4H-SiC:Te (P63mc, [Te] = 3.0×10²¹ cm⁻³, 6.25% of Si sites), uncharged dopants in a regular array, each on a quasi-cubic site next to 4 carbon atoms, r2SCAN lattice as before doping, mirror-only site symmetry, SOC ignored
functional: LAK on r2SCAN geometries
remark: not checked against measurements; its carriers are neither clearly free nor bound
calculated mean energy of the Te p level in the gap (above the valence band edge): 2.35 eV
calculated bottom of the Te p level in the gap (above the valence band edge): 1.52 eV
calculated top of the Te p level in the gap (above the valence band edge): 2.81 eV
filling of the Te p level in the gap: 94 %
share on Te of the Te p level in the gap: 36 %

4H polytype of SiC (P6₃mc) in which tellurium occupies 1.56% of the silicon sites (7.6×10²⁰ dopants per cm³), neutral impurity under periodic boundary conditions, hexagonal-layer site surrounded by 4 C, site-symmetry group 3m, cell held at the undoped r2SCAN lattice, without spin-orbit coupling
functional: LAK on r2SCAN geometries
remark: not checked against measurements; another form is close in energy, and other methods may prefer it
calculated mean energy of the Te p level in the gap (above the valence band edge): 2.03 eV
calculated bottom of the Te p level in the gap (above the valence band edge): 1.79 eV
calculated top of the Te p level in the gap (above the valence band edge): 2.11 eV
filling of the Te p level in the gap: 100 %
share on Te of the Te p level in the gap: 33 %